Calculated properties

Q: What does r2SCAN give for SrNiGeSi$_2$ (space group No. 107)?
A: The small-sphere absorption in water over the 400–700 nm range is 13 μm²/μm³ and the small-sphere absorption in water over the 700–1350 nm range is 5.7 μm²/μm³.